Simulation summary

| compound | symmetry | system | functional | result |
|---|---|---|---|---|
| Ga₄NAs₃ | Pm | - | SG4 | calculated gap between filled and empty levels 0.000 eV |
| CaMnP2O7 | P-1 | Cl substituting for O (site 7 of 7), 1 in 28 | HSE | calculated gap between filled and empty levels 2.477 eV; net spin moment of the cell 19 μB; largest spin moment on one atom 4.471 μB |
| SrNi2V2O8 | R-3 | neutral V vacancy, 52-atom cell | GGA-PBEsol | calculated gap between filled and empty levels 0.035 eV |
| K₂Cd₃SnP₄ | P1 | - | HSE | calculated gap between filled and empty levels 0.117 eV |
| MgAg₂SnSe₄ | I-4 | Pb(Ag) defect (site 2 of 2), site fraction 1/8 | LDA | calculated gap between filled and empty levels 0.000 eV |
| M-YTaO₄ | - | Ba(Y) defect, site fraction 1/4 | SOGGA11-X | calculated gap between filled and empty levels 3.760 eV; net spin moment of the cell 1 μB; largest spin moment on one atom 0.460 μB |
| double perovskite MgLa₂TiO₆ | - | Eu(La) defect, site fraction 1/8 | HSE | calculated gap between filled and empty levels 2.912 eV; net spin moment of the cell 6 μB; largest spin moment on one atom 5.968 μB |
| Ta₂O₅ | Cmmm | Mo(Ta) defect, with 8.33% molybdenum | DD-RSH-CAM | calculated gap between filled and empty levels 3.318 eV; net spin moment of the cell 1 μB; largest spin moment on one atom 0.621 μB |
| Ga₄NP₂As | P-4m2 | Si(As) defect, site fraction 1/4 | LDA | calculated gap between filled and empty levels 0.000 eV |
| GeSi₂ | Fmmm | neutral V(Ge) defect (next to 4 Si), 60-atom simulation cell | HSE | calculated gap between filled and empty levels 0.000 eV |
| ZrVO₄ | P2/c | neutral Cuᵢ defect, 24-atom simulation cell | HSE | calculated gap between filled and empty levels 1.500 eV; net spin moment of the cell 5 μB; largest spin moment on one atom 1.788 μB |
| BaPdTe | P63/mmc | - | optB88-vdW | calculated gap between filled and empty levels 0.024 eV |